PBE gives the FeCo(100) surface (Cmmm, No. 65) (8.3 Å film) (remark: doubtful: it includes the strain energy of another functional's geometry) a γ_surf of 2.78 J/m^2. r2SCAN predicts that the (110) surface of α-CsCl (Pm-3m) (14.1 Å film) has a ⟨d_NN⟩ of 3.554 Å, a distance between the top and bottom atomic planes of the slab of 11.66 Å and a shortest nearest-neighbor distance of 3.543 Å. MACE-MPA-0 (machine-learned potential) gives Sn₃TiBa₄O₁₂ (Im-3m, No. 229) an average volume per atom of 14.2 Å³/atom. PBEsol gives a neutral vacancy on the Bi sublattice in a sheet of BiSbTe₃ (20-atom cell) an out-of-plane distance between the outermost atoms of 7.725 Å, an average outward movement of the atoms coordinating the defect site of 0.032 Å and a max. displacement of host atoms of 1.814 Å. r2SCAN predicts that ordered BiSbSe₀.₅S₀.₅Te₂ (Cm, No. 8) has a ρ of 6.522 g/cc, a ⟨d_NN⟩ of 2.945 Å, an a-axis length of 21.03 Å, a length of lattice vector b of 4.252 Å, a length of lattice vector c of 7.367 Å and an angle between the a and c axes of the conventional cell of 97.32 degrees. PET-OMAD-S (machine-learned potential) predicts that ordered YSc₁.₅In₀.₅N₃ (Cm, No. 8) has an average volume per atom of 12.5 Å³/atom. GFN1-xTB (tight binding) predicts that ordered Si₀.₇₅Ge₀.₂₅C (P-43m, No. 215) has an average volume per atom of 11.5 Å³/atom. PBE predicts that a neutral H interstitial in ordered Cd₀.₅Mg₀.₅S₀.₅Se₀.₅ (R3m, No. 160) (28-atom cell) has a max. displacement of host atoms of 0.497 Å. PBE gives a free-standing 2D crystal of SnSTe an a-axis length of 3.896 Å, a length of lattice vector b of 6.772 Å, a ⟨d_NN⟩ of 2.709 Å, an out-of-plane distance between the outermost atoms of 3.650 Å and an average distance d_avg from S to the 3 nearest atoms of 2.624 Å. PBE gives S replacing F (site 3 of 3) in InBF₄ (indium(I) tetrafluoroborate) (Pnma, No. 62) (1 in 16) an a-axis length of 10.40 Å, a length of lattice vector b of 5.233 Å, a length of lattice vector c of 7.785 Å, a ⟨d_NN⟩ at the dopant site of 1.975 Å and a change in cell volume per atom of 5.451 %. PBEsol gives B replacing Si (site 1 of 2) in HfSiO₄ (hafnium silicate) (P2₁, No. 4) (1 in 4) an energy of substitution of 4.28 eV. LDA gives a free-standing 2D crystal of Mo₃SeS₂Te₃ (remark: doubtful) an effective mass of electrons of 0.65 m₀.